Computed values

According to MACE-MPA-0 (machine-learned potential), PbCs2Se2O8 (#166) has a formation energy from the elements of -1.3 eV/atom. According to DFT (PBEsol), BaSr5Mg2Ag4 intermetallic (#139) has a formation energy from the elements of -0.2 eV/atom. According to rev-vdW-DF2, tin lead silicide (Sn3Pb6Si) (#160) has a formation energy from the elements of 0.3 eV/atom. According to hybrid DFT (HSE06), NiZnAl intermetallic (#131) has a formation energy from the elements of -0.3 eV/atom. At the hybrid DFT (HSE06) level, InSiCN (#156) shows a formation energy from the elements of -0.1 eV/atom. At the DFT (LDA) level, magnesium cadmium lead arsenide (MgCdPb2As4) (#82) (remark: doubtful: it includes the strain energy of another functional's geometry) shows a formation energy from the elements of 0.0 eV/atom. At the PET-OMat-S (machine-learned potential) level, Ag2HgGeS3Te (Cm) shows a formation energy from the elements of -0.2 eV/atom. At the DFT (PBEsol) level, Ga4Au4Sc2YLa (#12) shows a formation energy from the elements of -0.8 eV/atom. According to DFT (PBEsol), barium calcium iridium nitride (BaCaIr2N2) (#115) has a formation energy from the elements of -0.6 eV/atom. According to r²SCAN+rVV10+SOC, magnesium lead zinc telluride (MgPb2ZnTe4) (#160) has a formation energy from the elements of -0.4 eV/atom. At the TM level, indium germanide (InGe) (#227) shows a formation energy from the elements of 0.2 eV/atom. At the DFT (LDA) level, Cd2Sb2O7 (#12) (remark: doubtful: it relaxed to a cell whose proportions differ from the given one's by over 8%) shows a formation energy from the elements of -1.3 eV/atom.